Relaxed structures from a DFT study of atomic Cl adsorbed on Si-terminated CoSi2(111) precovered with 5.4 Co per nm²

They can include metastable forms and reference structures, such as a clean host or a free molecule. Learned potentials proposed many of the starting structures, and made any amorphous part.

A slab (ClCo42Si72), relaxed in rev-vdW-DF2 with the first 54 atoms held:
115
Lattice="11.3475 0 0 -5.6737 9.8272 0 0 0 27.5" pbc="T T F"
Si 0 2.184 6
Si 3.783 2.184 6
Si 7.565 2.184 6
Si -1.891 5.46 6
Si 1.891 5.46 6
Si 5.674 5.46 6
Si -3.782 8.735 6
Si 0 8.735 6
Si 3.783 8.735 6
Co 1.891 1.092 6.772
Co 5.674 1.092 6.772
Co 9.456 1.092 6.772
Co 0 4.368 6.772
Co 3.783 4.368 6.772
Co 7.565 4.368 6.772
Co -1.891 7.643 6.772
Co 1.891 7.643 6.772
Co 5.674 7.643 6.772
Si 0 0 7.544
Si 3.783 0 7.544
Si 7.565 0 7.544
Si -1.891 3.276 7.544
Si 1.891 3.276 7.544
Si 5.674 3.276 7.544
Si -3.783 6.552 7.544
Si 0 6.552 7.544
Si 3.783 6.552 7.544
Si 1.891 1.092 9.088
Si 5.674 1.092 9.088
Si 9.456 1.092 9.088
Si 0 4.368 9.088
Si 3.783 4.368 9.088
Si 7.565 4.368 9.088
Si -1.891 7.643 9.088
Si 1.891 7.643 9.088
Si 5.674 7.643 9.088
Co 0 0 9.861
Co 3.783 0 9.861
Co 7.565 0 9.861
Co -1.891 3.276 9.861
Co 1.891 3.276 9.861
Co 5.674 3.276 9.861
Co -3.783 6.552 9.861
Co 0 6.552 9.861
Co 3.783 6.552 9.861
Si 0 2.184 10.633
Si 3.783 2.184 10.633
Si 7.565 2.184 10.633
Si -1.891 5.46 10.633
Si 1.891 5.46 10.633
Si 5.674 5.46 10.633
Si -3.782 8.735 10.633
Si 0 8.735 10.633
Si 3.783 8.735 10.633
Si -1.871 3.264 12.189
Si 1.909 3.25 12.174
Si 5.7 3.258 12.192
Si -3.754 6.537 12.192
Si 0.017 6.536 12.177
Si 3.81 6.535 12.179
Si -5.643 9.824 12.174
Si -1.881 9.821 12.171
Si 1.913 9.82 12.177
Co 1.907 5.428 12.93
Co -0.001 8.736 12.922
Co 3.818 8.738 12.93
Co 0.015 2.175 12.966
Co 3.794 2.165 12.954
Co 7.591 2.167 12.968
Co -1.863 5.446 12.968
Co 5.7 5.444 12.955
Co -3.761 8.734 12.954
Si 3.807 4.362 13.74
Si 7.59 4.353 13.736
Si 1.906 7.635 13.669
Si 5.691 7.625 13.74
Si 1.901 1.086 13.768
Si 5.699 1.095 13.755
Si 9.465 1.083 13.772
Si 0.012 4.365 13.772
Si -1.881 7.62 13.755
Si 0.018 8.725 15.146
Si 3.764 2.15 15.189
Si 0.044 2.158 15.201
Si 1.905 5.472 15.18
Si 3.779 8.718 15.18
Si -3.762 8.769 15.189
Si 7.593 2.138 15.285
Si 5.701 5.444 15.256
Si -1.837 5.458 15.285
Co 1.899 7.639 15.946
Co 9.482 1.016 16.124
Co 1.903 1.085 16.122
Co 5.686 1.078 16.085
Co 7.603 4.346 16.051
Co 0.079 4.383 16.124
Co 3.776 4.359 16.062
Co -1.873 7.639 16.085
Co 5.678 7.653 16.062
Si 3.856 6.509 16.638
Si 7.579 0.053 16.846
Si 5.746 3.302 16.787
Si 9.446 3.282 16.793
Si -0.039 6.513 16.846
Si 7.579 6.476 16.787
Si -1.878 9.819 17.092
Si 1.914 3.346 17.192
Si 5.624 9.773 17.192
Co -0.022 2.196 17.401
Co 3.855 2.233 17.395
Co -3.789 8.648 17.395
Co 0.055 8.703 17.367
Co 1.951 5.622 17.526
Co 3.671 8.602 17.526
Cl 2.776 7.133 19.147

A slab (ClCo42Si72), relaxed in rev-vdW-DF2 with the first 54 atoms held:
115
Lattice="11.3475 0 0 -5.6737 9.8272 0 0 0 27.5" pbc="T T F"
Si 0 2.184 6
Si 3.783 2.184 6
Si 7.565 2.184 6
Si -1.891 5.46 6
Si 1.891 5.46 6
Si 5.674 5.46 6
Si -3.782 8.735 6
Si 0 8.735 6
Si 3.783 8.735 6
Co 1.891 1.092 6.772
Co 5.674 1.092 6.772
Co 9.456 1.092 6.772
Co 0 4.368 6.772
Co 3.783 4.368 6.772
Co 7.565 4.368 6.772
Co -1.891 7.643 6.772
Co 1.891 7.643 6.772
Co 5.674 7.643 6.772
Si 0 0 7.544
Si 3.783 0 7.544
Si 7.565 0 7.544
Si -1.891 3.276 7.544
Si 1.891 3.276 7.544
Si 5.674 3.276 7.544
Si -3.783 6.552 7.544
Si 0 6.552 7.544
Si 3.783 6.552 7.544
Si 1.891 1.092 9.088
Si 5.674 1.092 9.088
Si 9.456 1.092 9.088
Si 0 4.368 9.088
Si 3.783 4.368 9.088
Si 7.565 4.368 9.088
Si -1.891 7.643 9.088
Si 1.891 7.643 9.088
Si 5.674 7.643 9.088
Co 0 0 9.861
Co 3.783 0 9.861
Co 7.565 0 9.861
Co -1.891 3.276 9.861
Co 1.891 3.276 9.861
Co 5.674 3.276 9.861
Co -3.783 6.552 9.861
Co 0 6.552 9.861
Co 3.783 6.552 9.861
Si 0 2.184 10.633
Si 3.783 2.184 10.633
Si 7.565 2.184 10.633
Si -1.891 5.46 10.633
Si 1.891 5.46 10.633
Si 5.674 5.46 10.633
Si -3.782 8.735 10.633
Si 0 8.735 10.633
Si 3.783 8.735 10.633
Si -1.876 3.257 12.191
Si 1.915 3.25 12.173
Si 5.695 3.263 12.189
Si -3.77 6.536 12.191
Si 0.016 6.535 12.178
Si 3.808 6.536 12.177
Si -5.64 9.822 12.17
Si -1.879 9.823 12.174
Si 1.914 9.82 12.176
Co 1.913 5.427 12.93
Co 0.004 8.737 12.929
Co 3.824 8.736 12.923
Co 0.026 2.166 12.954
Co 3.803 2.174 12.966
Co 7.575 2.166 12.969
Co -1.88 5.444 12.956
Co 5.683 5.444 12.969
Co -3.766 8.734 12.954
Si 0.007 4.362 13.742
Si 7.572 4.353 13.738
Si -1.875 7.626 13.741
Si 1.908 7.635 13.669
Si 1.914 1.086 13.77
Si 5.696 1.082 13.773
Si 9.462 1.096 13.755
Si 3.802 4.362 13.772
Si 5.698 7.618 13.756
Si 3.801 8.723 15.146
Si 0.055 2.15 15.19
Si 3.773 2.156 15.203
Si 1.916 5.473 15.18
Si 0.041 8.717 15.181
Si -3.767 8.768 15.19
Si 7.575 2.136 15.285
Si -1.879 5.443 15.256
Si 5.657 5.455 15.287
Co 1.924 7.639 15.945
Co 5.687 1.015 16.122
Co 1.915 1.085 16.126
Co 9.485 1.074 16.086
Co 7.568 4.344 16.054
Co 0.049 4.359 16.063
Co 3.738 4.383 16.124
Co 5.692 7.639 16.086
Co -1.856 7.652 16.062
Si -0.037 6.508 16.64
Si 7.589 0.054 16.845
Si 5.721 3.28 16.791
Si 9.423 3.299 16.785
Si 3.859 6.511 16.846
Si 7.59 6.476 16.786
Si -5.648 9.82 17.104
Si 1.909 3.347 17.205
Si -1.799 9.768 17.185
Co -0.033 2.235 17.396
Co 3.843 2.194 17.402
Co -3.737 8.649 17.395
Co 3.767 8.702 17.368
Co 1.87 5.627 17.53
Co 0.159 8.599 17.53
Cl 1.038 7.125 19.158

A slab (ClCo42Si72), relaxed in rev-vdW-DF2 with the first 54 atoms held:
115
Lattice="11.3475 0 0 -5.6737 9.8272 0 0 0 27.5" pbc="T T F"
Si 0 2.184 6
Si 3.783 2.184 6
Si 7.565 2.184 6
Si -1.891 5.46 6
Si 1.891 5.46 6
Si 5.674 5.46 6
Si -3.782 8.735 6
Si 0 8.735 6
Si 3.783 8.735 6
Co 1.891 1.092 6.772
Co 5.674 1.092 6.772
Co 9.456 1.092 6.772
Co 0 4.368 6.772
Co 3.783 4.368 6.772
Co 7.565 4.368 6.772
Co -1.891 7.643 6.772
Co 1.891 7.643 6.772
Co 5.674 7.643 6.772
Si 0 0 7.544
Si 3.783 0 7.544
Si 7.565 0 7.544
Si -1.891 3.276 7.544
Si 1.891 3.276 7.544
Si 5.674 3.276 7.544
Si -3.783 6.552 7.544
Si 0 6.552 7.544
Si 3.783 6.552 7.544
Si 1.891 1.092 9.088
Si 5.674 1.092 9.088
Si 9.456 1.092 9.088
Si 0 4.368 9.088
Si 3.783 4.368 9.088
Si 7.565 4.368 9.088
Si -1.891 7.643 9.088
Si 1.891 7.643 9.088
Si 5.674 7.643 9.088
Co 0 0 9.861
Co 3.783 0 9.861
Co 7.565 0 9.861
Co -1.891 3.276 9.861
Co 1.891 3.276 9.861
Co 5.674 3.276 9.861
Co -3.783 6.552 9.861
Co 0 6.552 9.861
Co 3.783 6.552 9.861
Si 0 2.184 10.633
Si 3.783 2.184 10.633
Si 7.565 2.184 10.633
Si -1.891 5.46 10.633
Si 1.891 5.46 10.633
Si 5.674 5.46 10.633
Si -3.782 8.735 10.633
Si 0 8.735 10.633
Si 3.783 8.735 10.633
Si -1.868 3.26 12.19
Si 1.91 3.251 12.175
Si 5.69 3.26 12.19
Si -3.762 6.54 12.188
Si 0.019 6.537 12.176
Si 3.803 6.536 12.178
Si -5.649 9.817 12.172
Si -1.878 9.816 12.172
Si 1.912 9.819 12.177
Co 1.909 5.43 12.934
Co 0.009 8.73 12.932
Co 3.81 8.73 12.933
Co 0.027 2.165 12.962
Co 3.789 2.166 12.962
Co 7.582 2.171 12.954
Co -1.866 5.449 12.955
Co 5.684 5.448 12.956
Co -3.765 8.734 12.954
Si 7.581 4.364 13.732
Si -1.885 7.624 13.748
Si 1.905 7.629 13.706
Si 5.698 7.624 13.748
Si 1.906 1.067 13.784
Si 5.698 1.091 13.755
Si 9.462 1.093 13.756
Si 0.005 4.359 13.757
Si 3.808 4.358 13.757
Si 0.046 2.15 15.197
Si 3.768 2.152 15.197
Si 1.908 5.474 15.166
Si -3.769 8.726 15.212
Si 0.051 8.714 15.158
Si 3.76 8.712 15.158
Si 7.582 2.148 15.265
Si -1.845 5.455 15.271
Si 5.662 5.457 15.273
Co 7.583 4.355 16.034
Co 1.908 7.62 16.017
Co 5.7 1.069 16.086
Co 9.463 1.066 16.088
Co 0.035 4.362 16.087
Co 3.782 4.361 16.086
Co -1.872 7.637 16.063
Co 5.687 7.641 16.064
Co 1.909 1.032 16.151
Si 5.748 3.302 16.788
Si 9.415 3.3 16.792
Si 7.581 6.465 16.804
Si 7.58 0.034 16.854
Si -0.043 6.503 16.872
Si 3.857 6.506 16.864
Si 1.909 3.247 17.095
Si -5.655 9.81 17.103
Si -1.87 9.812 17.102
Co -0.062 2.208 17.401
Co 3.88 2.209 17.402
Co 1.91 5.479 17.403
Co 0.043 8.696 17.384
Co 3.775 8.699 17.387
Co -3.76 8.641 17.514
Cl -3.774 7 19.081

A slab (ClCo42Si72), relaxed in rev-vdW-DF2 with the first 54 atoms held:
115
Lattice="11.3475 0 0 -5.6737 9.8272 0 0 0 27.5" pbc="T T F"
Si 0 2.184 6
Si 3.783 2.184 6
Si 7.565 2.184 6
Si -1.891 5.46 6
Si 1.891 5.46 6
Si 5.674 5.46 6
Si -3.782 8.735 6
Si 0 8.735 6
Si 3.783 8.735 6
Co 1.891 1.092 6.772
Co 5.674 1.092 6.772
Co 9.456 1.092 6.772
Co 0 4.368 6.772
Co 3.783 4.368 6.772
Co 7.565 4.368 6.772
Co -1.891 7.643 6.772
Co 1.891 7.643 6.772
Co 5.674 7.643 6.772
Si 0 0 7.544
Si 3.783 0 7.544
Si 7.565 0 7.544
Si -1.891 3.276 7.544
Si 1.891 3.276 7.544
Si 5.674 3.276 7.544
Si -3.783 6.552 7.544
Si 0 6.552 7.544
Si 3.783 6.552 7.544
Si 1.891 1.092 9.088
Si 5.674 1.092 9.088
Si 9.456 1.092 9.088
Si 0 4.368 9.088
Si 3.783 4.368 9.088
Si 7.565 4.368 9.088
Si -1.891 7.643 9.088
Si 1.891 7.643 9.088
Si 5.674 7.643 9.088
Co 0 0 9.861
Co 3.783 0 9.861
Co 7.565 0 9.861
Co -1.891 3.276 9.861
Co 1.891 3.276 9.861
Co 5.674 3.276 9.861
Co -3.783 6.552 9.861
Co 0 6.552 9.861
Co 3.783 6.552 9.861
Si 0 2.184 10.633
Si 3.783 2.184 10.633
Si 7.565 2.184 10.633
Si -1.891 5.46 10.633
Si 1.891 5.46 10.633
Si 5.674 5.46 10.633
Si -3.782 8.735 10.633
Si 0 8.735 10.633
Si 3.783 8.735 10.633
Si -1.87 3.251 12.185
Si 1.904 3.259 12.174
Si 5.698 3.269 12.19
Si -3.759 6.538 12.19
Si 0.022 6.535 12.177
Si 3.806 6.536 12.178
Si -5.655 9.815 12.173
Si -1.876 9.821 12.172
Si 1.927 9.818 12.178
Co -1.866 5.429 12.945
Co 1.909 5.437 12.945
Co 0.024 8.735 12.921
Co 3.816 8.719 12.95
Co 0.018 2.163 12.958
Co 3.789 2.179 12.953
Co 7.587 2.17 12.956
Co 5.693 5.458 12.964
Co -3.774 8.735 12.954
Si 5.699 1.089 13.743
Si 7.58 4.356 13.736
Si -1.873 7.622 13.68
Si 1.902 7.637 13.728
Si 1.902 1.076 13.767
Si 9.458 1.079 13.765
Si 0.009 4.355 13.757
Si 3.814 4.375 13.753
Si 5.703 7.626 13.778
Si 0.017 2.156 15.191
Si 3.775 2.181 15.172
Si 1.911 5.481 15.175
Si -3.772 8.749 15.219
Si 0.046 8.727 15.173
Si 3.772 8.698 15.184
Si 7.601 2.13 15.271
Si -1.847 5.434 15.255
Si 5.677 5.467 15.282
Co -1.855 7.632 15.937
Co 7.589 4.338 16.044
Co 9.466 1.044 16.102
Co 1.879 1.075 16.123
Co 5.718 1.068 16.067
Co 0.036 4.342 16.098
Co 3.793 4.394 16.082
Co 1.874 7.648 16.06
Co 5.724 7.658 16.13
Si 7.594 6.464 16.748
Si 3.8 0.046 16.801
Si 5.758 3.294 16.799
Si 9.422 3.287 16.795
Si -0.031 6.502 16.812
Si 7.53 0.005 16.915
Si 3.836 6.544 16.85
Si 1.887 3.257 17.143
Si -5.559 9.746 17.218
Co -0.068 2.157 17.401
Co 3.864 2.242 17.357
Co 1.904 5.482 17.407
Co 3.784 8.738 17.408
Co -3.588 8.568 17.545
Co -0.097 8.652 17.504
Cl -1.85 8.477 19.127

A slab (ClCo42Si72), relaxed in rev-vdW-DF2 with the first 54 atoms held:
115
Lattice="11.3475 0 0 -5.6737 9.8272 0 0 0 27.5" pbc="T T F"
Si 0 2.184 6
Si 3.783 2.184 6
Si 7.565 2.184 6
Si -1.891 5.46 6
Si 1.891 5.46 6
Si 5.674 5.46 6
Si -3.782 8.735 6
Si 0 8.735 6
Si 3.783 8.735 6
Co 1.891 1.092 6.772
Co 5.674 1.092 6.772
Co 9.456 1.092 6.772
Co 0 4.368 6.772
Co 3.783 4.368 6.772
Co 7.565 4.368 6.772
Co -1.891 7.643 6.772
Co 1.891 7.643 6.772
Co 5.674 7.643 6.772
Si 0 0 7.544
Si 3.783 0 7.544
Si 7.565 0 7.544
Si -1.891 3.276 7.544
Si 1.891 3.276 7.544
Si 5.674 3.276 7.544
Si -3.783 6.552 7.544
Si 0 6.552 7.544
Si 3.783 6.552 7.544
Si 1.891 1.092 9.088
Si 5.674 1.092 9.088
Si 9.456 1.092 9.088
Si 0 4.368 9.088
Si 3.783 4.368 9.088
Si 7.565 4.368 9.088
Si -1.891 7.643 9.088
Si 1.891 7.643 9.088
Si 5.674 7.643 9.088
Co 0 0 9.861
Co 3.783 0 9.861
Co 7.565 0 9.861
Co -1.891 3.276 9.861
Co 1.891 3.276 9.861
Co 5.674 3.276 9.861
Co -3.783 6.552 9.861
Co 0 6.552 9.861
Co 3.783 6.552 9.861
Si 0 2.184 10.633
Si 3.783 2.184 10.633
Si 7.565 2.184 10.633
Si -1.891 5.46 10.633
Si 1.891 5.46 10.633
Si 5.674 5.46 10.633
Si -3.782 8.735 10.633
Si 0 8.735 10.633
Si 3.783 8.735 10.633
Si -1.869 3.262 12.189
Si 1.914 3.256 12.173
Si 5.696 3.263 12.189
Si -3.76 6.537 12.191
Si 0.018 6.537 12.178
Si 3.811 6.538 12.178
Si -5.642 9.816 12.173
Si -1.877 9.816 12.174
Si 1.915 9.82 12.178
Co 1.912 5.438 12.928
Co 0.009 8.734 12.933
Co 3.816 8.735 12.934
Co 0.025 2.167 12.955
Co 3.797 2.167 12.955
Co 7.585 2.172 12.958
Co -1.87 5.447 12.957
Co 5.693 5.447 12.957
Co -3.762 8.729 12.963
Si 0.014 4.365 13.747
Si 3.804 4.364 13.746
Si 7.582 4.358 13.733
Si 1.909 7.628 13.705
Si 1.91 1.081 13.768
Si 5.702 1.092 13.754
Si 9.463 1.093 13.754
Si -1.873 7.617 13.757
Si 5.693 7.618 13.756
Si 0.051 2.149 15.185
Si 3.771 2.151 15.186
Si 1.912 5.478 15.185
Si -3.762 8.742 15.2
Si 0.039 8.71 15.162
Si 3.783 8.708 15.161
Si 7.585 2.144 15.27
Si -1.842 5.459 15.269
Si 5.666 5.459 15.27
Co 7.587 4.35 16.042
Co 1.913 7.616 16.015
Co 1.912 1.063 16.128
Co 5.699 1.066 16.081
Co 9.472 1.064 16.081
Co 0.068 4.373 16.069
Co 3.757 4.373 16.069
Co -1.856 7.631 16.089
Co 5.681 7.633 16.088
Si 5.737 3.311 16.781
Si 9.434 3.31 16.783
Si -0.006 6.509 16.823
Si 3.831 6.51 16.82
Si 7.586 6.469 16.785
Si 7.586 0.039 16.852
Si 1.913 3.287 17.117
Si -5.653 9.811 17.125
Si -1.868 9.809 17.122
Co -0.046 2.221 17.381
Co 3.872 2.219 17.383
Co -3.76 8.629 17.411
Co 0.062 8.7 17.389
Co 3.765 8.701 17.39
Co 1.915 5.509 17.604
Cl 1.903 5.665 19.727
